| crystal | space group | system | functional | remark | result |
|---|---|---|---|---|---|
| Ti$_{2}$HgBr$_{4}$ | No. 12 | neutral Va$_{\mathrm{Ti}}$ center, 28-atom simulation cell | r2SCAN | doubtful: a missing or small moment may come from starting with too little spin, or none | total spin magnetic moment of the cell 0.007 Bohr magnetons; highest spin moment of any atom 0.049 Bohr magnetons |
| TaMoS$_{2}$Te$_{2}$ | No. 156 | As$_{\mathrm{S}}$ center (site 2 of 4), 1/12 substitution | HISS | - | total spin magnetic moment of the cell 5.761 Bohr magnetons; highest spin moment of any atom 0.507 Bohr magnetons |
| InGa$_{4}$NAs$_{4}$ | No. 160 | neutral Va$_{\mathrm{N}}$ center, 40-atom simulation cell | LDA | doubtful | total spin magnetic moment of the cell 0.000 Bohr magnetons; highest spin moment of any atom 0.000 Bohr magnetons |
| LaCo | P63/mmc | Ir substituting for Co, 1 in 16 | HISS | doubtful | total spin magnetic moment of the cell 7.777 Bohr magnetons |
| Mn$_{2}$CoAl | No. 216 | Ag$_{\mathrm{Mn}}$ center (next to 4 Al and 4 Mn), Ag doping level: 25% | r2SCAN+rVV10 | - | total spin magnetic moment of the cell 13.99 Bohr magnetons; highest spin moment of any atom 3.745 Bohr magnetons |
| CaI2 | R-3m | S substituting for I, 1 in 24 | rVV10 | - | total spin magnetic moment of the cell 1 Bohr magnetons |
| TiSn$_{4}$S$_{7}$Se$_{3}$ | No. 156 | P$_{\mathrm{Se}}$ center (site 1 of 3), P doping level: 16.7% | rev-vdW-DF2 | doubtful | total spin magnetic moment of the cell 0.142 Bohr magnetons; highest spin moment of any atom 0.036 Bohr magnetons |
| FrCoBr3 | P63/mmc | neutral Co vacancy, 30-atom cell | BEEF-vdW | - | total spin magnetic moment of the cell 17 Bohr magnetons; highest spin moment of any atom 2.563 Bohr magnetons |
| ZnTa2N4 | Fd-3m | neutral Ta vacancy, 28-atom cell | vdW-DF-cx | doubtful: the moment doesn't fit the electron count, so bands are partly filled on this k-mesh | total spin magnetic moment of the cell 1.216 Bohr magnetons; highest spin moment of any atom 0.178 Bohr magnetons |
| double perovskite Ba$_{2}$UZnO$_{6}$ | - | vanadium-for-uranium substitution, 1/4 substitution | PBEsol | doubtful | total spin magnetic moment of the cell 1 Bohr magnetons |
| ordered Hf$_{0.4}$Zr$_{0.2}$Ti$_{0.4}$S$_{2}$ | No. 156 | Cl$_{\mathrm{S}}$ center (site 8 of 10), 1/30 substitution | LDA | doubtful | total spin magnetic moment of the cell 0.313 Bohr magnetons; highest spin moment of any atom 0.063 Bohr magnetons |
| wolframite-type MgMoO$_{4}$ | - | Zn$_{\mathrm{Mo}}$ center, 1/4 substitution | PBEsol | - | total spin magnetic moment of the cell 4 Bohr magnetons; highest spin moment of any atom 0.780 Bohr magnetons |
| ordered MgSn$_{0.5}$Si$_{0.5}$N$_{2}$ | No. 17 | neutral Va$_{\mathrm{Si}}$ center, 32-atom simulation cell | r2SCAN | doubtful: two programs disagree under PBEsol | total spin magnetic moment of the cell 4 Bohr magnetons |
| vysotskite (PdS) | P42/m | Na substituting for Pd (site 1 of 3), 6.25% Na | PBEsol | doubtful: the moment doesn't fit the electron count, so bands are partly filled on this k-mesh | total spin magnetic moment of the cell 0.873 Bohr magnetons; highest spin moment of any atom 0.094 Bohr magnetons |
| chalcopyrite CuInTe$_{2}$ | - | Sb$_{\mathrm{Cu}}$ center, 1/8 substitution | HSE06 | doubtful | total spin magnetic moment of the cell 0.000 Bohr magnetons |
| PdSe$_{2}$O$_{5}$ | No. 15 | Sb$_{\mathrm{Se}}$ center, 1/8 substitution | rVV10 | - | total spin magnetic moment of the cell 1 Bohr magnetons; highest spin moment of any atom 0.235 Bohr magnetons |
| RaAs2O6 | P-31m | neutral As vacancy, 27-atom cell | r2SCAN | - | total spin magnetic moment of the cell 5 Bohr magnetons; highest spin moment of any atom 0.657 Bohr magnetons |
| Li$_{3}$N | No. 191 | C$_{\mathrm{N}}$ center, 1/8 substitution | BLYP+D3(BJ) | - | total spin magnetic moment of the cell 1 Bohr magnetons; highest spin moment of any atom 0.594 Bohr magnetons |
| ZrSiC$_{2}$ | No. 156 | neutral Va$_{\mathrm{C}}$ center (4-fold site), 36-atom simulation cell | r2SCAN | doubtful | total spin magnetic moment of the cell 0.296 Bohr magnetons; highest spin moment of any atom 0.019 Bohr magnetons |
| Sr$_{4}$BiTe$_{2}$Br | No. 139 | neutral Va$_{\mathrm{Br}}$ center, 32-atom simulation cell | r2SCAN | - | total spin magnetic moment of the cell 1 Bohr magnetons; highest spin moment of any atom 0.031 Bohr magnetons |
| rhombohedral LaAlO$_{3}$ | - | Pb$_{\mathrm{Al}}$ center, Pb doping level: 7.14% | PBEsol | - | total spin magnetic moment of the cell 1 Bohr magnetons; highest spin moment of any atom 0.208 Bohr magnetons |
| UPt$_{2}$Si$_{2}$ | No. 69 | Lu$_{\mathrm{U}}$ center, 1/6 substitution | BEEF-vdW | doubtful: the moment doesn't fit the electron count, so bands are partly filled on this k-mesh | total spin magnetic moment of the cell 2.87 Bohr magnetons; highest spin moment of any atom 2.296 Bohr magnetons |
| cubic Hf$_{3}$N$_{4}$ | - | Cr$_{\mathrm{Hf}}$ center, 1/12 substitution | TM | - | total spin magnetic moment of the cell 2 Bohr magnetons; highest spin moment of any atom 1.999 Bohr magnetons |
| Ca$_{3}$SnF$_{2}$ | No. 63 | neutral Va$_{\mathrm{Sn}}$ center, 24-atom simulation cell | RS-DDH | doubtful | total spin magnetic moment of the cell 0.500 Bohr magnetons; highest spin moment of any atom 0.022 Bohr magnetons |
| CsMnCl3 | Pm-3m | Sr substituting for Mn, 1 in 8 | PBEsol | - | total spin magnetic moment of the cell 5 Bohr magnetons; highest spin moment of any atom 4.364 Bohr magnetons |
| MgSO$_{4}$ | No. 31 | Ag$_{\mathrm{Mg}}$ center, 1/4 substitution | r2SCAN+D3(BJ) | - | total spin magnetic moment of the cell 1 Bohr magnetons; highest spin moment of any atom 0.511 Bohr magnetons |
| MgFe$_{2}$Pd$_{9}$ | No. 123 | Ru$_{\mathrm{Fe}}$ center, 1/8 substitution | PBEsol | doubtful | total spin magnetic moment of the cell 32.68 Bohr magnetons |
| ordered In$_{0.25}$Ga$_{0.375}$Al$_{0.375}$N | No. 160 | Cd$_{\mathrm{Al}}$ center (site 1 of 3), Cd doping level: 16.7% | r2SCAN-L | doubtful: the moment doesn't fit the electron count, so bands are partly filled on this k-mesh | total spin magnetic moment of the cell 0.531 Bohr magnetons; highest spin moment of any atom 0.290 Bohr magnetons |
| MgScInS$_{4}$ | No. 74 | As$_{\mathrm{S}}$ center (next to 1 In, 2 Mg and 1 Sc), 1/16 substitution | LDA | doubtful | total spin magnetic moment of the cell 0.251 Bohr magnetons; highest spin moment of any atom 0.076 Bohr magnetons |
| In$_{2}$Al$_{5}$P$_{3}$As$_{4}$ | No. 160 | Sn$_{\mathrm{P}}$ center (next to 4 Al), 1/9 substitution | AM05 | - | total spin magnetic moment of the cell 1 Bohr magnetons; highest spin moment of any atom 0.250 Bohr magnetons |
| 15R-SiC | - | Nb$_{\mathrm{Si}}$ center (site 2 of 5), 1/20 substitution | LDA | doubtful: the moment doesn't fit the electron count, so bands are partly filled on this k-mesh | total spin magnetic moment of the cell 0.706 Bohr magnetons; highest spin moment of any atom 0.434 Bohr magnetons |
| Cs$_{2}$AgCuO$_{4}$ | No. 38 | neutral Va$_{\mathrm{Cu}}$ center, 32-atom simulation cell | LDA+U | - | total spin magnetic moment of the cell 3 Bohr magnetons; highest spin moment of any atom 0.673 Bohr magnetons |